Calculated properties

| crystal | symmetry | case | method | remark | result |
|---|---|---|---|---|---|
| 4H-SiC | P63mc | vanadium (V, which isn't a vacancy) on Si's site, 4H polytype, charge -1, spin 1, on the quasi-cubic site of Si, about C3v symmetry, nucleus: V with 4 C at 2.02 to 2.06 Å, part of the defect and with the most spin | HSE06 | - | spin-up minus spin-down electron count in the atom's Voronoi cell 1.876 electrons; integrated s spin density inside the atomic PAW sphere 0.016 electrons; atomic p spin population ρ_p (PAW sphere) 0.007 electrons; d-projected spin magnetization within the atom's PAW sphere 1.812 electrons |
| diamond cubic Si | Fd-3m | Bi on Si's site next to S on Si's site, in its lowest form at each charge | HSE06 | - | donor level (+/0) above E_v 1.03 eV; d(E_T − E_V)/dp, +1/0 level -5 meV/GPa; rate of change with pressure of E_C − E_T for the (+1/0) level -12 meV/GPa |
| wurtzite AlN with Zn on 16.7% of the cation sites and Ti on 16.7% of the cation sites | - | (0001) film at +2% biaxial strain, one quasi-random Al32Zn8Ti8N48 cell, uniform polarization reversal through the layered hexagonal structure | r2SCAN | the same calculation in r2SCAN+rVV10 missed its lab check; real films switch at far lower fields | E_c (intrinsic, max. path slope, forward) 20.8 MV/cm; ideal coercive field from the steepest point of the switching energy profile, backward 20.1 MV/cm |
| NbC | Fm-3m | Zn migration by the vacancy mechanism, on Nb's site, paired with a vacancy of Nb | RPBE on r²SCAN geometries | not checked against measurements; the ideal crystal is unstable in this method; activation energies built on it missed their lab check | E_m (3D) 4.01 eV; energy of the highest solute–vacancy exchange transition state above the lowest-energy solute–vacancy pair 0.63 eV |
| Rh(acac)2* → Rh(CH₃C(O)CHC(CH₂)O)(acac)* + H* on Rh(100) | - | acac: acetylacetonate | RPBE//rev-vdW-DF2 | this method puts whole depositions too far uphill | reaction energy E_rxn, non-interacting separate adsorbates -0.42 eV |
| adsorbed SiFCH₃ on Co/Si-terminated CoSi₂(110) | - | - | optB88-vdW//rev-vdW-DF2 | the same calculation in rev-vdW-DF2 missed its lab check | ΔE_form (ref. CH₄(g), SiH₄(g), HF(g), H₂(g)) -1.70 eV |
| hydroxylated α-Al₂O₃(0001) slab carrying 15.3 bridging OH groups per square nanometre | - | reaction O-H* + ZrI4 → O-ZrI3* + HI (first ligand exchange), cell area 1.37 nm² | transition-state theory on HSE06-D3(BJ)//r²SCAN+rVV10 | r2SCAN+rVV10 missed its lab check on barriers; a higher saddle may lie on the way; a lower path may exist | base-10 log of the elementary-step rate constant, in s⁻¹, from the adsorbed initial state at 100 °C -9.6; base-10 log of the elementary-step rate constant, in s⁻¹, from the adsorbed initial state at 200 °C -4.8; base-10 log of the elementary-step rate constant, in s⁻¹, from the adsorbed initial state at 300 °C -1.6; base-10 log of the elementary-step rate constant, in s⁻¹, from the adsorbed initial state at 400 °C 0.6 |
| amorphous mixed oxide of indium, gallium and zinc in the atomic proportions 5:1:6 | - | O atom (bonded to 3 In and 1 Zn; 3.51 Å from the defect) at an O vacancy (charge +2; the missing O was bonded to 4 Zn; nearest metals Zn at 2.0 Å, Zn at 2.1 Å, Zn at 2.1 Å, Zn at 2.3 Å and Ga at 3.3 Å) | r2SCAN | not checked against measurements; a learned potential made the glass; without the cell's charged background, about 0.2 eV higher per unit of positive charge; with the core hole its sign may differ | initial-state O 1s core-level binding energy shift relative to the O average in the defect-free film -0.19 eV; initial-state O 1s core-level shift (CLS) from the same atom's binding energy in the pristine structure -0.34 eV |
| amorphous SiO₂ with 4.1 OH groups/nm² | - | Si atom (in C2H5OSi; bonded to O, and to 3 O of the surface) of the adsorbed product of the step O-H* + (O)2Si(OEt)2* → (O)3Si(OEt)* + EtOH (earlier: Si(OEt)4 binds at O-H and loses OEt as EtOH, then the grafted group loses OEt as EtOH to another O-H), 0.69 nm⁻² coverage | r²SCAN ΔSCF on r²SCAN+rVV10 geometries | not checked against measurements; one small patch, and a learned potential made the glass; the surface is metastable, as it has a lower form; the product may have lower forms | core-level Si 2p3/2 binding-energy shift (relative to Si bonded to 4 O in gaseous Si(OEt)4) 1.28 eV; initial-state part of the Si 2p3/2 shift (relative to Si bonded to 4 O in gaseous Si(OEt)4) 1.83 eV; final-state (screening) part of the Si 2p3/2 shift (relative to Si bonded to 4 O in gaseous Si(OEt)4) -0.55 eV |
| elementary step NH₃(ads) + F(ads) → NH₂(ads) + HF(ads) on tetragonal MoSi₂(110) (Mo/Si termination) | - | - | r²SCAN+rVV10//rev-vdW-DF2 | not checked against measurements | reaction energy E_rxn, non-interacting separate adsorbates 1.00 eV |
| H loss from adsorbed Rh(CH₂CHCH₂)(CO)₂ to give Rh(CH₂CHCH)(CO)₂* and H* on the Al/Rh termination of RhAl(110) after preadsorption of 5.9 CH₃/nm² | - | supercell area of 1.01 nm² | rev-vdW-DF2 | the barrier may be too high, as the path starts above the reactants' lowest state; the layer rearranges into a higher form than its reference, and a lower one may exist | C-H bond length in the transition state (breaking bond) 1.55 Å; magnitude of the imaginary frequency at the transition state in the rigid-slab approximation 794 cm⁻¹; net adsorbate charge at the transition state from Bader analysis -0.79 e; zero-point vibrational energy correction to the forward reaction barrier -0.14 eV |
| wet chemical oxidation of the Si-Ge bond in SiGe (cluster model Si(GeH₃)(OH)₂-GeH₃) by aqueous H₂SO₅ | - | 3 more explicit waters, c(etchant) = 1 mol/L, etchant preassembled, oxidation in multiple steps | r²SCAN-D4/SMD//B3LYP-D4 | this method missed its lab check | G(reactant complex) − G(separated reactants) at 25 °C 5.3 kJ mol⁻¹; ΔG at 25 °C from the separated reactants to the first transition state (Si–O bond formation with hydrogen transfer) 54.1 kJ mol⁻¹; Gibbs free energy of the intermediate (adduct) relative to the separated reactants at 25 °C 39.4 kJ mol⁻¹; relative free energy of TS2 with respect to the isolated reactants (Ge-O formation, Si-Ge and O-O bond cleavage, transfer of 2 H, at 25 °C) 43.4 kJ mol⁻¹; Gibbs free energy of the product complex relative to the separated reactants at 25 °C -460.9 kJ mol⁻¹ |
| neutral O-loss channel leading to the loose ion–neutral complex [MoOCl₂·THF]⁻ in gas-phase DEA to MoO₂Cl₂·THF | - | thf: tetrahydrofuran | ωB97M-V//ωB97X-D3(BJ) | not checked against measurements | thermochemical onset at 0 K 3.82 eV |
| W(110)-(2×1)-O with O in threefold hollows at half-monolayer coverage | - | band of the Si-O stretch of O bonded to Si and three W (mixed with the symmetric W-O stretch of O bonded to Si and three W; one mode per cell) at the reacting site after the step SiMe3(NMe2) → SiMe3* + NMe2*, 1.1 nm² surface cell | PBEsol | such values missed their lab check in r2SCAN+rVV10; the product may have lower forms | harmonic frequency 707 cm⁻¹ |
| Ruddlesden-Popper Ba4Hf3O10 | - | (001) film at +2% biaxial strain, space group I4/mmm | r²SCAN+rVV10 | not checked against measurements; functionals give different space groups | average Ba bond length 2.919 Å; shortest Ba–X bond (X = any bonded atom) 2.613 Å; ECoN(Ba) 10.2; maximum deviation of barium from its ideal crystallographic position 0.04 Å; average Hf bond length 2.103 Å; shortest Hf–X bond (X = any bonded atom) 2.055 Å |
| H-terminated Ge(111) with one H per top-layer Ge atom | - | etch step (*Ge)SiI3 + I(g) → *Ge• + SiI4(g) (I• breaking the last Si-Ge back bond, from the Si side), 1.25 nm² supercell | rev-vdW-DF2//r²SCAN+rVV10 | not checked against measurements; without the halogen atom's spin-orbit coupling | initial-state adsorption energy E_ads (negative values indicate binding) -0.46 eV; overall reaction energy at the most favorable site found, separated reactants to separated products -0.41 eV |